Crystal & Symmetry & Theory & Average volume per atom [A^3/atom] \\
\hline
C13H10N4S5 & C2 & r2SCAN+D3(BJ) & 12.3 \\